ωB97M-V//ωB97X-D3(BJ) run on gaseous Nb(NtBu)Br2⁻, triplet, anion of: dibromo(tert-butylimido)niobium (remark: the singlet is spin-contaminated, so the true gap may differ much) finished: E(singlet) − E(triplet) = 0.15 eV
B2GP-PLYP-D3(BJ)//ωB97X-D3(BJ) run on gaseous Mo(CO)(NO)⁺, triplet, cation of: carbonyl(nitrosyl)molybdenum (remark: the singlet is spin-contaminated, so the true gap may differ much) finished: E(singlet) − E(triplet) = 0.08 eV
r²SCAN-D4//ωB97X-D3(BJ) run on gaseous IrF2(OH), name: difluoro(hydroxo)iridium finished: E(singlet) − E(triplet) = 0.24 eV
PBE0-D3(BJ)//ωB97X-D3(BJ) run on gaseous ReO(OMe), name: methoxooxorhenium (remark: the singlet is spin-contaminated, so the true gap is probably about twice this) finished: E(singlet) − E(triplet) = 0.33 eV
ωB97M-V//ωB97X-D3(BJ) run on gaseous Zr(MeCp)Me, name: methyl(methylcyclopentadienyl)zirconium (remark: the singlet is spin-contaminated, so the true gap is probably about twice this) finished: E(singlet) − E(triplet) = 0.10 eV
B2GP-PLYP-D3(BJ)//ωB97X-D3(BJ) run on gaseous MoCl2(NMe2)⁺, triplet, cation of: dichloro(dimethylamido)molybdenum (remark: the singlet is spin-contaminated, so the true gap is probably about twice this; spin-contaminated) finished: E(singlet) − E(triplet) = 0.12 eV
ωB97M-V//ωB97X-D3(BJ) run on gaseous PdH2, name: palladium dihydride (remark: the singlet is spin-contaminated, so the true gap may differ much; a species has a lower, rearranged form) finished: E(singlet) − E(triplet) = 0.27 eV
PBE0-D3(BJ)//ωB97X-D3(BJ) run on gaseous MoMe3⁺, triplet, cation of: trimethylmolybdenum (remark: the singlet is spin-contaminated, so the true gap is probably about twice this) finished: E(singlet) − E(triplet) = 0.26 eV
PBE0-D3(BJ)//ωB97X-D3(BJ) run on gaseous MoMeF3, name: trifluoro(methyl)molybdenum (remark: the singlet is spin-contaminated, so the true gap is probably about twice this) finished: E(singlet) − E(triplet) = 0.42 eV
r²SCAN-D4//ωB97X-D3(BJ) run on gaseous AgO⁻, triplet, anion of: silver monoxide (remark: the singlet is spin-contaminated, so the true gap is probably about twice this) finished: E(singlet) − E(triplet) = 0.12 eV
r²SCAN-D4//ωB97X-D3(BJ) run on gaseous TiF2Cl⁻, triplet, anion of: chlorodifluorotitanium (remark: the singlet is spin-contaminated, so the true gap may differ much; a ground state's spin is unsure) finished: E(singlet) − E(triplet) = 0.09 eV
ωB97M-V//ωB97X-D3(BJ) run on gaseous IrBr(CO), name: bromo(carbonyl)iridium (remark: the singlet is spin-contaminated, so the true gap is probably about twice this) finished: E(singlet) − E(triplet) = 0.24 eV
r²SCAN-D4//ωB97X-D3(BJ) run on gaseous MoMeCl4⁻, triplet, anion of: tetrachloro(methyl)molybdenum (remark: the singlet is spin-contaminated, so the true gap is probably about twice this) finished: E(singlet) − E(triplet) = 0.39 eV
r²SCAN-D4//ωB97X-D3(BJ) run on gaseous Ti(NMe2)⁻, triplet, anion of: (dimethylamido)titanium (remark: the singlet is spin-contaminated, so the true gap is probably about twice this) finished: E(singlet) − E(triplet) = 0.52 eV
B2GP-PLYP-D3(BJ)//ωB97X-D3(BJ) run on gaseous Mo(NtBu)2, name: bis(tert-butylimido)molybdenum (remark: the singlet is spin-contaminated, so the true gap may differ much; a ground state's spin is unsure) finished: E(singlet) − E(triplet) = -0.08 eV
r²SCAN-D4//ωB97X-D3(BJ) run on gaseous V(O)H2⁻, triplet, anion of: dihydridooxovanadium (remark: the singlet is spin-contaminated, so the true gap is probably about twice this) finished: E(singlet) − E(triplet) = 0.19 eV
B2GP-PLYP-D3(BJ)//ωB97X-D3(BJ) run on gaseous RuCl2Br⁺, triplet, cation of: bromodichlororuthenium (remark: the singlet is spin-contaminated, so the true gap is probably about twice this; a ground state's spin is unsure) finished: E(singlet) − E(triplet) = 0.35 eV
r²SCAN-D4//ωB97X-D3(BJ) run on gaseous Mo(MeCp)(CO)⁻, triplet, anion of: carbonyl(methylcyclopentadienyl)molybdenum (remark: the singlet is spin-contaminated, so the true gap may differ much; a ground state's spin is unsure) finished: E(singlet) − E(triplet) = 0.02 eV
ωB97M-V//ωB97X-D3(BJ) run on gaseous TaCl2⁻, triplet, anion of: tantalum dichloride (remark: the singlet is spin-contaminated, so the true gap is probably about twice this; a ground state's spin is unsure) finished: E(singlet) − E(triplet) = 0.32 eV
r²SCAN-D4//ωB97X-D3(BJ) run on gaseous TaH2Cl2⁻, triplet, anion of: dichlorodihydridotantalum (remark: the singlet is spin-contaminated, so the true gap is probably about twice this) finished: E(singlet) − E(triplet) = 0.29 eV
ωB97M-V//ωB97X-D3(BJ) run on gaseous CuF(NH2)⁺, triplet, cation of: amidofluorocopper (remark: the singlet is spin-contaminated, so the true gap is probably about twice this; a ground state's spin is unsure) finished: E(singlet) − E(triplet) = 0.03 eV
r²SCAN-D4//ωB97X-D3(BJ) run on gaseous NbI2⁺, triplet, cation of: niobium diiodide (remark: the singlet is spin-contaminated, so the true gap is probably about twice this) finished: E(singlet) − E(triplet) = 0.32 eV
PBE0-D3(BJ)//ωB97X-D3(BJ) run on gaseous WBr4, name: tungsten tetrabromide (remark: the singlet is spin-contaminated, so the true gap is probably about twice this) finished: E(singlet) − E(triplet) = 0.32 eV
B2GP-PLYP-D3(BJ)//ωB97X-D3(BJ) run on gaseous IrF2Cl, name: chlorodifluoroiridium (remark: the singlet is spin-contaminated, so the true gap is probably about twice this) finished: E(singlet) − E(triplet) = 0.36 eV
r²SCAN-D4//ωB97X-D3(BJ) run on gaseous TiCl(NH2), name: amidochlorotitanium (remark: the singlet is spin-contaminated, so the true gap is probably about twice this) finished: E(singlet) − E(triplet) = 0.42 eV
ωB97M-V//ωB97X-D3(BJ) run on gaseous Mo(NtBu)Br2, name: dibromo(tert-butylimido)molybdenum (remark: the singlet is spin-contaminated, so the true gap is probably about twice this) finished: E(singlet) − E(triplet) = 0.27 eV
PBE0-D3(BJ)//ωB97X-D3(BJ) run on gaseous ReS2⁺, triplet, cation of: rhenium disulfide (remark: the singlet is spin-contaminated, so the true gap may differ much; a ground state's spin is unsure) finished: E(singlet) − E(triplet) = 0.18 eV
ωB97M-V//ωB97X-D3(BJ) run on gaseous Ir(PH3)⁺, triplet, cation of: (phosphine)iridium (remark: the singlet is spin-contaminated, so the true gap is probably about twice this) finished: E(singlet) − E(triplet) = 0.24 eV
ωB97M-V//ωB97X-D3(BJ) run on gaseous Si(OH)⁻, triplet, anion of: hydroxosilicon (remark: the singlet is spin-contaminated, so the true gap is probably about twice this) finished: E(singlet) − E(triplet) = 0.20 eV
PBE0-D3(BJ)//ωB97X-D3(BJ) run on gaseous VO2⁻, triplet, anion of: vanadium dioxide (remark: the singlet is spin-contaminated, so the true gap is probably about twice this) finished: E(singlet) − E(triplet) = 0.31 eV
ωB97M-V//ωB97X-D3(BJ) run on gaseous TaCl(OMe)⁻, triplet, anion of: chloro(methoxo)tantalum (remark: the singlet is spin-contaminated, so the true gap is probably about twice this; a ground state's spin is unsure) finished: E(singlet) − E(triplet) = 0.32 eV
ωB97M-V//ωB97X-D3(BJ) run on gaseous Se(OEt)⁺, triplet, cation of: ethoxoselenium (remark: the singlet is spin-contaminated, so the true gap is probably about twice this) finished: E(singlet) − E(triplet) = 0.25 eV